r2SCAN predicts that an O atom (bonded to 3 In and 1 Zn; 2.72 Å from the defect) at an O vacancy holding one H (charge +1; as H on metal; the missing O was bonded to 2 In and 2 Zn; nearest metals Zn at 2.0 Å, Zn at 2.0 Å, In at 2.1 Å, Zn at 3.2 Å and Ga at 3.3 Å) in amorphous InGaZnO4 generated with a cooling rate of 270 K/ps (remark: such values missed their lab check; a learned potential made the glass; includes a lasting rearrangement of the glass) has a NQCC C_Q for ¹⁷O of -3.18 MHz and an asymmetry parameter of the nuclear quadrupole interaction of 0.86.